DFT results

compound	symmetry	method	result
Mg2 Ni1 Rh1	P4/mmm	r²SCAN	mean Bader basin volume (Mg) 5.2 Å³; mean Bader basin volume (Ni) 20.5 Å³; mean Bader basin volume (Rh) 25.9 Å³
Ca6Ag5Al	Immm	r²SCAN	mean Bader basin volume (Ca) 15.1 Å³; mean Bader basin volume (Ag) 34.9 Å³; mean Bader basin volume (Al) 36.5 Å³
C4H8Br2N4Zn	P21/c	r2SCAN+rVV10	mean Bader basin volume (Zn) 12.4 Å³; mean Bader basin volume (C) 8.5 Å³; mean Bader basin volume (N) 12.9 Å³; mean Bader basin volume (H) 5.9 Å³; mean Bader basin volume (Br) 41.8 Å³
Ni3Rh2Ir2	C2/m	r²SCAN	mean Bader basin volume (Ni) 10.1 Å³; mean Bader basin volume (Rh) 13.7 Å³; mean Bader basin volume (Ir) 15.3 Å³